DFT results

- SnGe3Si12 (P1), neutral germanium vacancy (VGe) (site 1 of 3), 48-atom cell: HSE (remark: doubtful: the moment doesn't fit the electron count, so bands are partly filled on this k-mesh) computed gap between the highest occupied and lowest unoccupied levels 0.000 eV, total spin moment per cell 0.500 μ_B, highest spin moment of any atom 0.057 μ_B
- Ag4Y3Mg (P4/mmm), substitutional scandium impurity at the yttrium site (ScY) (site 3 of 3), 1 in 12: r²SCAN+SOC substitution energy E_sub 0.3 eV
- Al3Pd3PtSi (R3), substitutional gallium impurity at the platinum site (GaPt), 1 in 4: GGA-PBEsol DOS near E_F (about ±0.4 eV) 0.271 states/eV per atom
- Al5Mg7Sr (Cm), neutral magnesium vacancy (VMg) (next to 5 Al, 8 Mg and 1 Sr), 26-atom cell: vdW-DF-C09 DOS near E_F (about ±0.4 eV) 0.414 states/eV per atom
- ScNi2Ag (P4/mmm): rev-vdW-DF2 (remark: doubtful: it includes the strain energy of another functional's geometry) ΔE_f -0.3 eV atom⁻¹
- Sb3Te2Se2 (C2/m), (110) surface, 12.2 Å film: r²SCAN surface energy σ 0.2 J/m²
- ZrO2 (P42/nmc), Ag substituting for Zr, 6.25% Ag: GGA-PBEsol total spin moment per cell 0.998 μ_B, highest spin moment of any atom 0.288 μ_B
- Al3NiCoIr (Amm2): r²SCAN ΔE_f -0.8 eV atom⁻¹
- IrNiCuS4 (Imma), substitutional cobalt impurity at the nickel site (CoNi), 1 in 4: r²SCAN DOS near E_F (about ±0.4 eV) 0.471 states/eV per atom
- Ag2KSbSe4 (I-42m): r²SCAN cell parameter a 7.162 Å, length of lattice vector c 9.013 Å
- U4N4I3Cl (I4mm): SevenNet-l3i5 (machine-learned potential) volume 25 Å3/atom
- B2 CoSi, substitutional aluminum impurity at the cobalt site (AlCo), 1 in 16: r²SCAN DOS near E_F (about ±0.4 eV) 0.530 states/eV per atom, spin polarization around the Fermi energy -54.69 %, total spin moment per cell 10.98 μ_B, highest spin moment of any atom 0.975 μ_B